First-principles data

Y4Rh3Bi8 (space group P-4m2) | r2SCAN+rVV10 | bismuth 6p occupation number per atom: 3.3 | mean energy of the filled bismuth 6p states measured from the Fermi level: -2.94 eV
ordered RbI0.5Br0.375Cl0.125 (space group R-3m) | r2SCAN+rVV10 | rubidium 4p occupation number per atom: 6.0 | centre of gravity of the occupied Rb 4p states with respect to the top of the valence band: -9.38 eV | iodine 5p occupation number per atom: 5.7 | centre of gravity of the occupied I 5p states with respect to the top of the valence band: -0.43 eV | bromine 4p occupation number per atom: 5.8 | centre of gravity of the occupied Br 4p states with respect to the top of the valence band: -1.09 eV
CsHg2 (space group Imma) | r2SCAN | cesium 5p occupation number per atom: 6.0 | mean energy of the filled cesium 5p states measured from the Fermi level: -10.39 eV | mercury 5d occupation number per atom: 10 | mean energy of the filled mercury 5d states measured from the Fermi level: -7.54 eV
LaMgCo2Ge2 (space group P4mm) | r2SCAN | germanium 4s occupation number per atom: 1.4 | mean energy of the filled germanium 4s states measured from the Fermi level: -9.08 eV | germanium 4p occupation number per atom: 3.3 | mean energy of the filled germanium 4p states measured from the Fermi level: -3.21 eV